DFT results

Formula & Symmetry & Functional & Result \\
\hline
BaZnAsH & P4/nmm & r2SCAN+rVV10 & modulus of rigidity 30 GPa; Young's modulus E 75 GPa \\
Ho$_3$VO$_6$ & R$\bar{3}$ & r2SCAN & average volume per atom 13.3 Å³/atom \\